First-principles data

formula & system & functional & remark & neutral H removal energy at frozen geometry [eV] \\
\hline
rearranged form of amorphous HfO2 with F, then modified (added HF: 5.0 per nm²) & recoil ejection of H from the surface, PKA: H with 1 H–F bond to the surface, depth from topmost atom: 2.36 Å, direction: outward normal, cell: 1.19 nm², temperature: 0 K & HSE06 on r2SCAN geometries & not checked against measurements; a learned potential made the glass & 6.66 \\